First-principles data

PET-OMAD-S (machine-learned potential) gives a (0 0 1)-oriented ordered Hf0.5Ti0.5Si2 surface (P2/c, monoclinic) (d_slab = 8.4 Å) a specific surface energy of 2.28 J/m2. DFT (PBEsol) gives a (1 1 0)-oriented PdCo2 surface (I4/mmm, tetragonal) (d_slab = 3.7 Å) a near-Fermi-level density of states (DOS, window half-width ≈ 0.2 eV) of 1.292 states/eV per atom, a spin polarization around the Fermi energy of -72.93 % and a maximum local spin moment of 1.928 Bohr magnetons.